Simulation summary

formula  symmetry  method  remark  formation energy [eV per atom]  measured
SrPdAgSi₂  I4̄m2  PBEsol  -  -0.55  -
La₂PbGe₂  P4/mbm  r2SCAN  -  -0.87  -
Sc₄Mn₄SiGe₃  Pm  PBEsol  not the ground state  -0.59  -
silica  C2/m  r2SCAN  -  -2.86  SiO2 (alpha quartz, P3121): formation enthalpy -910.7 kJ/mol (single crystal, 298.15 K)
MgCdZn₂S₄  I4̄2m  PBEsol  -  -0.90  -
LaNi₂AsN  Cmcm  PBEsol  -  -0.85  -
Ag₄Al₃GaTe₈  Cm  r2SCAN  -  -0.34  -
ZrNbFe2AsP  Pmn21  HSE06  doubtful: it includes the strain energy of another functional's geometry  -0.46  -
CaTi₂WO₈  C2/m  PBEsol  -  -2.82  -
FeCoNi₂  P3̄m1  HSE06  doubtful: it includes the strain energy of another functional's geometry  0.02  -
MnFe₂Ni₃  C2/m  PBEsol  doubtful  0.02  -
β-RbCuC₂  -  optB88-vdW  doubtful: it includes the strain energy of another functional's geometry  0.23  -
SrMnSi  P4/nmm  r2SCAN  doubtful: it includes the strain energy of another functional's geometry  -0.32  -
TiNb₂Co₈Al  Fmm2  r2SCAN  -  -0.11  -
OsTlO3  R-3  HSE06  doubtful: it includes the strain energy of another functional's geometry  -0.72  -
CmO₂  Fm3̄m  PBEsol  -  -2.95  -
RbNa₂Au₃BiSb  R3m  WC  doubtful: it includes the strain energy of another functional's geometry  -0.34  -
BeZn₃TeS₃  R3m  r2SCAN  -  -0.86  -
TiNb₂C₂  C2/c  PBEsol  -  -0.69  -
V₃Mo₂  R3̄m  WC  doubtful: it includes the strain energy of another functional's geometry  -0.11  -
Ba₂HfZrF₁₂  C222  vdW-DF-cx  doubtful: it relaxed to a cell whose proportions differ from the given one's by over 8%  -4.20  -
Cd8S3O2SeTe2  Pmm2  SevenNet-0 (machine-learned potential)  -  -0.62  -
YNi₃Si₂  P6₃/mmc  r2SCAN  -  -0.75  -
Mn3FeB2C2  Pm  r2SCAN  -  -0.03  -